- MeSH adsorbed on bare NiAl(110), molecular adsorption, coverage 1.08 nm⁻²: vdW-DF2 shortest S_ads–Ni_surf bond distance 2.50 Å
- SiF₃* dissociation to SiF₂* + F* at the (211) surface of rhodium: rev-vdW-DF2 (remark: this method missed its lab check) reaction barrier measured from the adsorbed reactant 0.76 eV